Calculated properties

rhombohedral VLi3Te3S (space group R3m) | PBE | bulk modulus: 8 GPa
trigonal Re7Ta3 (space group P3m1) | r²SCAN | lattice constant a: 2.784 Å | lattice constant c: 23.51 Å | density: 19.44 g/cm³ | mean distance to the nearest neighbour: 2.716 Å